In2Ga2P3As (space group Pm) by GGA-PBEsol → theoretical electronic band gap 0.24 eV
Ca2Au3As4 (space group P4mm) by GGA-PBEsol → mean density of states in a window of roughly ±0.2 eV centred on EF 0.434 states/eV per atom
Ge2PbCl7F (space group Cm) by r2SCAN+rVV10 → mass density 3.345 g cm⁻³, mean distance to the closest neighbouring atom 2.217 Å, unit-cell edge length a 10.97 Å, lattice parameter b 8.861 Å, cell length c 6.401 Å, conventional-cell β 98.54 deg
C12H8AgN5O3 (space group C2), pressurized to 4 GPa by HISS → electron effective mass m* 1.56 m0